Computed values

compound & space group & case & measured & method & remark & γ$_{surf}$ [J m-2] \\
\hline
tetragonal YOF & P4/nmm, no. 129 & (100) face, 5.7 Å film & - & r2SCAN & - & 1.26 \\
rock-salt ScN & Fm-3m & (001) surface, 8.9 Å film & - & PBEsol & - & 1.35 \\
MoSiC2 & P63mc & (10-10) surface, 5.4 Å film & - & PET-OMAD-S (machine-learned potential) & - & 1.75 \\
trigonal Al$_{3}$As$_{2}$Sb & P3m1, no. 156 & (11-20) face, 8.3 Å film & - & LDA & doubtful: it includes the strain energy of another functional's geometry & 0.79 \\
beta-Si$_{3}$N$_{4}$ & P6$_{3}$/m, no. 176 & (0001) face, 4.3 Å film & Si3N4 (phase not stated): mean surface energy = 1.8 J/m² (clean powder) & non-SCC DFTB (tight binding) & - & 1.64 \\
HfTa2Si6 & C222 & (001) surface, 13.3 Å film & - & PET-OMat-S (machine-learned potential) & - & 1.89 \\
GaTaO4 & I41/amd & (110) surface, 4.5 Å film & - & optB88-vdW & doubtful: it includes the strain energy of another functional's geometry & 0.97 \\
hexagonal close-packed Pd & - & (10-10) face, 11.8 Å film & Pd (fcc, Fm-3m): mean surface energy = 2.1 J/m² & PBEsol & - & 1.71 \\
half-Heusler ZrCoBi & - & (110) face, 6.6 Å film & - & SCAN & doubtful: it includes the strain energy of another functional's geometry & 1.70 \\
Mg2Hg2S3Se & R3m & (11-20) surface, 6.3 Å film & - & r2SCAN & - & 0.44 \\
C40 TaGe$_{2}$ & - & (0001) face, 9.0 Å film & - & PBE & doubtful: it includes the strain energy of another functional's geometry & 1.73 \\
Hf6Al2CN & C2/m & (110) surface, 12.7 Å film & - & PBEsol & - & 2.52 \\